With WC, we obtain for In5GaAs2P4 [P1] (remark: doubtful: it includes the strain energy of another functional's geometry) an energy of mixing from Ga3AsP2 and In3AsP2 in the Cc structure of 6.932 meV/atom.